Calculated properties

r²SCAN gives potassium metaantimonate (KSbO3) (Fd-3m) an energy of formation of -1.77 eV per atom.
HSEsol predicts that KAu3S2 (P63/mmc) has an energy of formation of -0.39 eV per atom.
r²SCAN gives LiCaC2N (P1) an energy of formation of -0.48 eV per atom.
HSE predicts that chalcopyrite lithium thioindate has an energy of formation of -1.07 eV per atom.
PBE0 gives potassium trifluorostannate(II) (KSnF3) (R3c) an energy of formation of -2.56 eV per atom.
r²SCAN predicts that PaPdPtZn (P4/nmm) has an energy of formation of -0.66 eV per atom.
r²SCAN+rVV10 predicts that NaZr2AsTe2 (R-3m) has an energy of formation of -1.24 eV per atom.
r²SCAN gives the potassium lithium strontium hydride KLiSrH4 (I4mm) an energy of formation of -0.49 eV per atom.
r²SCAN+rVV10 gives matteuccite (NaHSO4·H2O) an energy of formation of -1.48 eV per atom. Experimentally, it has a formation enthalpy of -1421.7 kJ/mol for NaHSO4(H2O) (298.15 K).
r²SCAN predicts that rock-salt YP (Fm-3m) has an energy of formation of -1.87 eV per atom. When YP (Fm-3m) is measured, the formation enthalpy is -73.7 kcal/mol (NaCl type).
r²SCAN+U gives the titanium technetium oxide TiTcO4 (I4_1md) an energy of formation of -2.53 eV per atom.
r²SCAN predicts that La2YMn3P3O3 (Pmmn) has an energy of formation of -2.22 eV per atom.
r²SCAN predicts that AcF3 (P63/m) has an energy of formation of -4.51 eV per atom.
r²SCAN+U+rVV10 gives FeCl (F-43m) an energy of formation of -0.28 eV per atom.
r²SCAN gives the potassium silver bismuth selenide KAgBi2Se4 (Imma) an energy of formation of -0.58 eV per atom.
r²SCAN predicts that TaSbO4 (Pna2_1) has an energy of formation of -2.42 eV per atom.
r²SCAN predicts that K2NaSbS3 (Cc) has an energy of formation of -1.10 eV per atom.
r²SCAN+rVV10 predicts that Zr2N2Te (I4/mmm) has an energy of formation of -1.63 eV per atom.
r²SCAN+U predicts that MnTaO3F (Pc) has an energy of formation of -2.96 eV per atom.
vdW-DF-cx gives copper(I) iodide (CuI) (Pm) an energy of formation of -0.07 eV per atom. As measured, CuI (F-43m) has a formation enthalpy of -67.8 kJ/mol (298.15 K).
r²SCAN predicts that Sr4MnO6 (I4/mmm) has an energy of formation of -2.84 eV per atom.
r²SCAN predicts that γ-triphosphorus pentanitride has an energy of formation of -0.18 eV per atom. In experiments on P3N5 (phase not stated), the formation enthalpy is -0.387 eV/atom (298 K).
r²SCAN predicts that Cs2CaSi4 (P21/m) has an energy of formation of -0.24 eV per atom.
r²SCAN gives the cesium calcium nickel arsenide CsCaNi4As4 (P4/mmm) an energy of formation of -0.57 eV per atom.